Calculated properties

LAK on r2SCAN geometries predicts that a Zn atom (bonded to 4 O; 2.34 Å from the defect) at two interstitial H from a split H2 (charge 0; as one H on metal and a hydroxyl; the metals nearest to either H are Zn at 1.6 Å, Zn at 2.3 Å, Zn at 2.4 Å, Zn at 2.4 Å and Zn at 2.6 Å) in amorphous In-Zn mixed oxide with a molar In-to-Zn ratio of 1:3 (remark: such values missed their lab check; a learned potential made the glass) has a QCC C_Q for Zn-67 of 26.2 MHz.